With r2SCAN, we obtain for CaAcZn2 (space group Fm-3m) a modulus of rigidity (G) of 24 GPa and a Young modulus of 60 GPa. With r2SCAN, we obtain for a Ti6GeN(21-31) slab (space group R-3m) an E_surf of 2.30 J m-2.